DFT results

formula	system	theory	remark	initial-state O 1s binding-energy shift (relative to its element's mean in the defect-free film) [eV]	initial-state O 1s binding-energy shift (relative to the same atom without the defect) [eV]
a-InGaZnO4 (low density, 5.53 g/cc)	O atom (bonded to 1 In, 1 Ga and 1 Zn; 3.85 Å from the defect) at interstitial H (charge -1; as a hydroxyl; nearest metals Ga at 2.3 Å, Zn at 2.6 Å, In at 2.8 Å, In at 2.8 Å and Zn at 2.9 Å)	DFT (r2SCAN)	not checked against measurements; a learned potential made the glass; it may ionize in a larger cell; metals trap two of the electrons, and in HSE06 such forms are almost never as stable as charge +1; includes a lasting rearrangement of the glass; without the cell's charged background, about 0.2 eV higher per unit of positive charge; with the core hole its sign may differ	-0.03	0.12
amorphous InGaZnO_x (In/Ga/Zn molar ratio 3/1/2)	O atom (bonded to 2 In, 1 Ga and 1 Zn; to 2 In and 1 Ga without the defect; 3.28 Å from the defect) at interstitial H (charge +1; as a hydroxyl; nearest metals Zn at 2.3 Å, Zn at 2.3 Å, In at 2.6 Å, In at 2.9 Å and In at 3.0 Å)	DFT (r2SCAN)	not checked against measurements; a learned potential made the glass; without the cell's charged background, about 0.2 eV higher per unit of positive charge; with the core hole its sign may differ	0.84	0.22
amorphous InGaZnO_x (In/Ga/Zn molar ratio 1/2/1)	O atom (bonded to 2 Ga and 1 Zn; 3.37 Å from the defect) at an O vacancy holding one H (charge +1; as H on metal; the missing O was bonded to 1 In and 2 Ga; nearest metals Ga at 1.9 Å, In at 2.0 Å, Ga at 2.9 Å, In at 3.1 Å and Zn at 3.3 Å)	DFT (r2SCAN)	not checked against measurements; a learned potential made the glass; includes a lasting rearrangement of the glass; without the cell's charged background, about 0.2 eV higher per unit of positive charge; with the core hole its sign may differ	0.06	-0.06
amorphous ternary oxide containing indium and zinc in a mole ratio of 1 to 3	O atom (bonded to 3 In and 1 Zn; 2.27 Å from the defect) at interstitial H (charge +1; as a hydroxyl; nearest metals Zn at 2.4 Å, Zn at 2.4 Å, Zn at 2.4 Å, In at 2.5 Å and In at 2.7 Å)	DFT (r2SCAN)	not checked against measurements; a learned potential made the glass; without the cell's charged background, about 0.2 eV higher per unit of positive charge; with the core hole its sign may differ	-0.25	0.06
amorphous InGaZnO_x (In/Ga/Zn molar ratio 4/2/3)	O atom (bonded to 2 Ga and 2 Zn; to 1 In, 2 Ga and 1 Zn without the defect; 2.23 Å from the defect) at interstitial H (charge -1; as a hydroxyl; nearest metals Ga at 2.3 Å, Zn at 2.5 Å, Zn at 2.5 Å, Zn at 2.5 Å and Ga at 2.6 Å)	DFT (r2SCAN)	not checked against measurements; a learned potential made the glass; it may ionize in a larger cell; metals trap two of the electrons, and in HSE06 such forms are almost never as stable as charge +1; without the cell's charged background, about 0.2 eV higher per unit of positive charge; with the core hole its sign may differ	-0.21	-0.28
amorphous InGaZnO_x (In/Ga/Zn molar ratio 5/1/3)	O atom (bonded to 3 In and 1 Zn; 2.80 Å from the defect) at an O vacancy (charge 0; the missing O was bonded to 3 In and 1 Zn; nearest metals In at 1.7 Å, In at 1.8 Å, In at 2.7 Å, Zn at 2.7 Å and In at 3.6 Å)	DFT (r2SCAN)	not checked against measurements; a learned potential made the glass; with the core hole its sign may differ	0.23	0.11
amorphous Ga2O3	O atom (bonded to 3 Ga; 3.30 Å from the defect) at an O vacancy (charge +2; the missing O was bonded to 3 Ga; nearest metals Ga at 1.9 Å, Ga at 2.0 Å, Ga at 2.1 Å, Ga at 2.7 Å and Ga at 2.9 Å)	DFT (r2SCAN)	not checked against measurements; a learned potential made the glass; without the cell's charged background, about 0.2 eV higher per unit of positive charge; with the core hole its sign may differ	0.59	0.10
amorphous In2O3	O atom (bonded to 3 In; 2.47 Å from the defect) at interstitial H (charge -1; as H on metal; nearest metals In at 2.0 Å, In at 2.0 Å, In at 2.6 Å, In at 2.8 Å and In at 3.4 Å)	DFT (r2SCAN)	not checked against measurements; a learned potential made the glass; usually not the lowest form at this charge; without the cell's charged background, about 0.2 eV higher per unit of positive charge; with the core hole its sign may differ	0.64	-0.13
amorphous InGaZnO_x (In/Ga/Zn molar ratio 1/1/2)	O atom (bonded to 2 In and 1 Zn; 3.76 Å from the defect) at interstitial H (charge +1; as a hydroxyl; nearest metals Ga at 2.3 Å, Zn at 2.4 Å, Ga at 2.7 Å, Zn at 2.9 Å and Ga at 3.6 Å)	DFT (r2SCAN)	not checked against measurements; a learned potential made the glass; without the cell's charged background, about 0.2 eV higher per unit of positive charge; with the core hole its sign may differ	-0.97	-0.13
amorphous ternary oxide containing indium and gallium in a mole ratio of 3 to 1	O atom (bonded to 2 In and 1 Ga; 2.69 Å from the defect) at an O vacancy holding two H (charge 0; as two H on metals; the missing O was bonded to 2 In and 2 Ga; nearest metals Ga at 2.1 Å, In at 2.1 Å, Ga at 2.2 Å, In at 2.5 Å and Ga at 3.3 Å)	DFT (r2SCAN)	not checked against measurements; a learned potential made the glass; with the core hole its sign may differ	-0.22	-0.05
amorphous InGaZnO_x (In/Ga/Zn molar ratio 2/1/1)	O atom (bonded to 2 In, 1 Ga and 1 Zn; 2.52 Å from the defect) at an O vacancy holding one H (charge -1; as H on metal; the missing O was bonded to 2 In and 2 Zn; nearest metals Zn at 1.5 Å, Zn at 2.1 Å, In at 2.5 Å, In at 2.5 Å and In at 2.9 Å)	DFT (r2SCAN)	not checked against measurements; a learned potential made the glass; it may ionize in a larger cell; metals trap two of the electrons, and in HSE06 such forms are almost never as stable as charge +1; includes a lasting rearrangement of the glass; without the cell's charged background, about 0.2 eV higher per unit of positive charge; with the core hole its sign may differ	0.27	0.01
amorphous InGaZnO_x (In/Ga/Zn molar ratio 10/1/1)	O atom (bonded to 4 In; 3.56 Å from the defect) at an O vacancy holding one H (charge +1; as H on metal; the missing O was bonded to 4 In; nearest metals In at 2.2 Å, In at 2.2 Å, In at 2.5 Å, In at 3.1 Å and Zn at 3.4 Å)	DFT (r2SCAN)	not checked against measurements; a learned potential made the glass; without the cell's charged background, about 0.2 eV higher per unit of positive charge; with the core hole its sign may differ	0.08	0.04
amorphous In-Ga-Zn oxide (In:Ga:Zn = 2:2:1)	O atom (bonded to 1 In, 1 Ga and 1 Zn; 3.27 Å from the defect) at interstitial H (charge -1; as a hydroxyl; nearest metals Zn at 2.5 Å, In at 2.7 Å, Zn at 2.7 Å, In at 3.0 Å and Ga at 3.1 Å)	DFT (r2SCAN)	not checked against measurements; a learned potential made the glass; metals trap two of the electrons, and in HSE06 such forms are almost never as stable as charge +1; without the cell's charged background, about 0.2 eV higher per unit of positive charge; with the core hole its sign may differ	-0.91	-0.69
amorphous ternary oxide containing indium and zinc in a mole ratio of 1 to 2	O atom (bonded to 4 In; 2.64 Å from the defect) at an O vacancy (charge 0; the missing O was bonded to 2 In and 2 Zn; nearest metals In at 1.5 Å, Zn at 1.9 Å, In at 2.6 Å, Zn at 3.0 Å and Zn at 3.0 Å)	DFT (r2SCAN)	not checked against measurements; a learned potential made the glass; with the core hole its sign may differ	-0.38	0.07
amorphous ternary oxide containing indium and zinc in a mole ratio of 1 to 1	O atom (neighbours Zn at 1.96 Å (which has 4 O), In at 2.07 Å (5 O), In at 2.12 Å (5 O); 2.57 Å from the defect) at interstitial H (charge -1; as H on metal; nearest metals Zn at 1.7 Å, In at 1.8 Å, Zn at 2.7 Å, Zn at 2.8 Å and Zn at 2.8 Å)	DFT (r2SCAN)	not checked against measurements; a learned potential made the glass; usually not the lowest form at this charge; without the cell's charged background, about 0.2 eV higher per unit of positive charge; with the core hole its sign may differ	-0.15	-0.59
amorphous ternary oxide containing gallium and zinc in a mole ratio of 2 to 1	O atom (bonded to 2 Ga and 2 Zn; 3.77 Å from the defect) at interstitial H (charge +1; as a hydroxyl; nearest metals Ga at 2.4 Å, Zn at 2.5 Å, Zn at 2.5 Å, Ga at 2.7 Å and Ga at 2.8 Å)	DFT (r2SCAN)	not checked against measurements; a learned potential made the glass; without the cell's charged background, about 0.2 eV higher per unit of positive charge; with the core hole its sign may differ	0.22	0.06
amorphous InGaZnO_x (In/Ga/Zn molar ratio 1/1/4)	O atom (bonded to 2 In and 2 Zn; 2.88 Å from the defect) at interstitial H (charge +1; as a hydroxyl; nearest metals Zn at 2.3 Å, Zn at 2.4 Å, Zn at 2.4 Å, In at 2.5 Å and Zn at 2.6 Å)	DFT (r2SCAN)	not checked against measurements; a learned potential made the glass; includes a lasting rearrangement of the glass; without the cell's charged background, about 0.2 eV higher per unit of positive charge; with the core hole its sign may differ	0.57	0.12
amorphous ternary oxide containing indium and gallium in a mole ratio of 2 to 1	O atom (bonded to 4 In; 3.13 Å from the defect) at an O vacancy holding two H (charge +2; as one H on metal and a hydroxyl; the missing O was bonded to 4 In; nearest metals In at 2.1 Å, In at 2.2 Å, In at 2.3 Å, In at 2.6 Å and In at 3.6 Å)	DFT (r2SCAN)	not checked against measurements; a learned potential made the glass; without the cell's charged background, about 0.2 eV higher per unit of positive charge; with the core hole its sign may differ	0.62	0.11
amorphous ternary oxide containing indium and gallium in a mole ratio of 1 to 2	O atom (bonded to 2 In and 1 Ga; 2.92 Å from the defect) at interstitial H (charge +1; as a hydroxyl; nearest metals Ga at 2.3 Å, In at 2.5 Å, Ga at 2.7 Å, Ga at 2.8 Å and In at 3.1 Å)	DFT (r2SCAN)	not checked against measurements; a learned potential made the glass; without the cell's charged background, about 0.2 eV higher per unit of positive charge; with the core hole its sign may differ	0.07	0.00
amorphous In-Zn oxide (In:Zn = 5:1)	O atom (bonded to 3 In and 1 Zn; to 3 In without the defect; 2.46 Å from the defect) at interstitial H (charge -1; as H on metal; nearest metals In at 2.0 Å, In at 2.0 Å, In at 2.7 Å, In at 3.1 Å and In at 3.2 Å)	DFT (r2SCAN)	not checked against measurements; a learned potential made the glass; usually not the lowest form at this charge; includes a lasting rearrangement of the glass; without the cell's charged background, about 0.2 eV higher per unit of positive charge; with the core hole its sign may differ	0.15	0.18
amorphous InGaZnO_x (In/Ga/Zn molar ratio 2/1/2)	O atom (bonded to 2 In and 2 Zn; 2.70 Å from the defect) at interstitial H (charge -1; as H on metal; nearest metals Zn at 1.8 Å, In at 1.9 Å, Zn at 2.4 Å, In at 3.3 Å and Zn at 3.4 Å)	DFT (r2SCAN)	not checked against measurements; a learned potential made the glass; usually not the lowest form at this charge; without the cell's charged background, about 0.2 eV higher per unit of positive charge; with the core hole its sign may differ	0.30	-0.29
amorphous ternary oxide containing indium and gallium in a mole ratio of 1 to 1	O atom (bonded to 1 In and 2 Ga; 2.51 Å from the defect) at an O vacancy (charge +2; the missing O was bonded to 3 In; nearest metals In at 1.9 Å, In at 2.3 Å, In at 2.4 Å, In at 3.1 Å and Ga at 3.2 Å)	DFT (r2SCAN)	not checked against measurements; a learned potential made the glass; without the cell's charged background, about 0.2 eV higher per unit of positive charge; with the core hole its sign may differ	0.61	0.44
amorphous ternary oxide containing gallium and zinc in a mole ratio of 1 to 5	O atom (bonded to 2 Ga and 1 Zn; 3.29 Å from the defect) at an O vacancy (charge 0; the missing O was bonded to 1 Ga and 2 Zn; nearest metals Ga at 1.6 Å, Zn at 1.7 Å, Zn at 2.4 Å, Zn at 2.8 Å and Zn at 2.8 Å)	DFT (r2SCAN)	not checked against measurements; a learned potential made the glass; with the core hole its sign may differ	-0.10	-0.30
amorphous InGaZnO_x (In/Ga/Zn molar ratio 4/1/1)	O atom (bonded to 3 In; to 3 In and 1 Zn without the defect; 3.50 Å from the defect) at interstitial H (charge -1; as a hydroxyl; nearest metals In at 2.3 Å, Zn at 2.4 Å, In at 2.6 Å, In at 2.7 Å and In at 3.4 Å)	DFT (r2SCAN)	not checked against measurements; a learned potential made the glass; it may ionize in a larger cell; metals trap two of the electrons, and in HSE06 such forms are almost never as stable as charge +1; includes a lasting rearrangement of the glass; without the cell's charged background, about 0.2 eV higher per unit of positive charge; with the core hole its sign may differ	-0.43	-0.25
amorphous ternary oxide containing gallium and zinc in a mole ratio of 5 to 1	O atom (bonded to 3 Ga; 3.24 Å from the defect) at an O vacancy holding one H (charge -1; as H on metal; the missing O was bonded to 3 Ga; nearest metals Ga at 1.5 Å, Ga at 1.7 Å, Ga at 2.1 Å, Ga at 3.2 Å and Ga at 3.4 Å)	DFT (r2SCAN)	not checked against measurements; a learned potential made the glass; metals trap two of the electrons, and in HSE06 such forms are almost never as stable as charge +1; without the cell's charged background, about 0.2 eV higher per unit of positive charge; with the core hole its sign may differ	-0.63	-0.25
amorphous InGaZnO_x (In/Ga/Zn molar ratio 3/2/1)	O atom (bonded to 2 In, 1 Ga and 1 Zn; 2.69 Å from the defect) at interstitial H (charge +1; as a hydroxyl; nearest metals Ga at 2.4 Å, In at 2.6 Å, In at 2.9 Å, In at 2.9 Å and In at 3.1 Å)	DFT (r2SCAN)	not checked against measurements; a learned potential made the glass; includes a lasting rearrangement of the glass; without the cell's charged background, about 0.2 eV higher per unit of positive charge; with the core hole its sign may differ	0.55	0.07
amorphous InGaZnO_x (In/Ga/Zn molar ratio 3/1/1)	O atom (bonded to 3 In and 1 Ga; 2.87 Å from the defect) at an O vacancy holding one H (charge -1; as H on metal; the missing O was bonded to 3 In; nearest metals In at 1.8 Å, In at 1.9 Å, In at 2.1 Å, Ga at 3.5 Å and In at 3.7 Å)	DFT (r2SCAN)	not checked against measurements; a learned potential made the glass; it may ionize in a larger cell; metals trap two of the electrons, and in HSE06 such forms are almost never as stable as charge +1; without the cell's charged background, about 0.2 eV higher per unit of positive charge; with the core hole its sign may differ	0.26	0.02
amorphous ternary oxide containing indium and zinc in a mole ratio of 1 to 5	O atom (bonded to 1 In and 3 Zn; 3.50 Å from the defect) at an O vacancy (charge 0; the missing O was bonded to 1 In and 3 Zn; nearest metals Zn at 1.6 Å, Zn at 1.7 Å, In at 2.2 Å, Zn at 2.6 Å and Zn at 3.1 Å)	DFT (r2SCAN)	not checked against measurements; a learned potential made the glass; with the core hole its sign may differ	0.28	-0.23
amorphous InGaZnO_x (In/Ga/Zn molar ratio 1/3/6)	O atom (bonded to 1 In and 2 Ga; 3.55 Å from the defect) at interstitial H (charge -1; as a hydroxyl; nearest metals Zn at 2.4 Å, Zn at 2.5 Å, Ga at 2.8 Å, Ga at 2.9 Å and Zn at 2.9 Å)	DFT (r2SCAN)	not checked against measurements; a learned potential made the glass; it may ionize in a larger cell; metals trap two of the electrons, and in HSE06 such forms are almost never as stable as charge +1; without the cell's charged background, about 0.2 eV higher per unit of positive charge; with the core hole its sign may differ	0.42	-0.40